DFT results

Calculations on a surface O atom (bonded to Si, and to Si of the adsorbate; accepting an H bond from O; 0.1 Å above the adsorbate-free surface's top heavy atom) beside the adsorbed product of the step O-SiH(NMe2)2* + O3 → O-Si(NMe2)2(OOOH)* (earlier: SiH(NMe2)3 binds at O-H and loses NMe2 as HNMe2) on (101) face of alpha-cristobalite SiO2 carrying 4.9 hydroxyls per square nanometre as single silanols (areal coverage of 0.61 per square nanometer) with PBEsol ΔSCF on r2SCAN+rVV10 geometries (remark: its lab check passed, but had no case like this; the product may have lower forms) yield a core-level O 1s binding energy (from the vacuum level of the adsorbate-free surface, calibrated to one measured line) of 538.14 eV and a core-level O 1s binding-energy shift (relative to the substrate's own line) of 0.19 eV.

With r2SCAN ΔSCF on r2SCAN+rVV10 geometries, we obtain for an O atom (bonded to C) of intact adsorbed CO2 on aminated monoclinic HfO2(001), with 3.8 bridging NH2 and 3.8 bridging OH per nm² (coverage 0.95 per nm²) (remark: its lab check passed, but had no case like this; the surface is metastable, as it has a lower form; at best metastable, as a reacted form is lower) a core-level O 1s binding energy (from the vacuum level of the adsorbate-free surface, calibrated to one measured line) of 535.68 eV, a core-level O 1s binding-energy shift (relative to the substrate's own line) of 0.97 eV, an initial-state part of the O 1s shift (relative to the substrate's own line) of -0.43 eV and a final-state (screening) part of the O 1s shift (relative to the substrate's own line) of 1.40 eV.

Calculations on an O atom (in a molecule with no bond to the surface; bonded to H and P; donating an H bond to O; one of 2 alike) of intact adsorbed BuPO3H2 on hydroxylated α-Al2O3(0001) surface with 15.3 bridging OH groups per nm² (areal coverage of 0.73 per square nanometer) with r2SCAN ΔSCF on r2SCAN+rVV10 geometries (remark: its lab check passed, but had no case like this) yield a core-level O 1s binding energy (from the vacuum level of the adsorbate-free surface, calibrated to one measured line) of 536.76 eV, a core-level O 1s binding-energy shift (relative to the substrate's own line) of 2.52 eV, an initial-state part of the O 1s shift (relative to the substrate's own line) of 1.78 eV and a final-state (screening) part of the O 1s shift (relative to the substrate's own line) of 0.74 eV.